Computed values

According to r2SCAN+rVV10, Y-doped antipolar orthorhombic Pbca HfO2 with 6.25% Y on the cation sites and 1.56% charge-compensating O vacancies on the O sites (stress-free, one quasi-random Hf30Y2O63 cell) has a volume per cation site of 33.32 Å³.